First-principles data

Compound & Case & Functional & Remark & Transition level above valence band of bixbyite In2O3 (+3/+2) [eV] \\
\hline
Al on In's site with added H near the interface of amorphous Al2O3 on bixbyite In2O3(001) & 6.6 Å into the bixbyite In2O3 from interface 1 & HISS & one site in one model; a metastable level in HSE06; involves a charge at which the stack's own anions bond to each other; its depth differs with its charge; the same calculation in HSE06 missed its lab check & 1.97 \\